DFT-r2SCAN run on C₂HfN₃Ti₄ in No. 12, (001) surface plane, 4.8 Å slab finished: vacuum work function = 3.93 eV
DFT (LDA) run on Ag₂CuIn₄ in No. 12, (001) surface plane, 16.2 Å slab finished: vacuum work function = 4.38 eV
DFT-HSE06 run on CaPd₂Sn, (001)-oriented slab, film thickness ~11 Å, plane indexed on the ordered lattice finished: vacuum work function = 2.93 eV
DFT-r2SCAN run on AlSiSrZn₂ in No. 107, (100) surface plane, 6.4 Å slab finished: vacuum work function = 3.68 eV
WC run on ReSeTe in F-43m, (001) surface, 15.3 Å film finished: vacuum work function = 4.71 eV
DFT-PBEsol run on Au₂CsK₂ in No. 36, (100) surface plane, 5.1 Å slab finished: vacuum work function = 1.77 eV
DFT (LDA) run on ordered Ag₃In₀.₅Al₀.₅ in No. 148, (11-20) surface plane, 7.6 Å slab finished: vacuum work function = 4.67 eV
DFT-PBEsol run on ordered Cs₀.₇₅Na₀.₂₅Te in No. 71, (100) surface plane, 8.6 Å slab finished: vacuum work function = 2.96 eV